Formula; Symmetry; Theory; Weight gain in the first step of aluminum uptake [%]
orthorhombic Sc5Co2In4; Pbam; r2SCAN; 1.9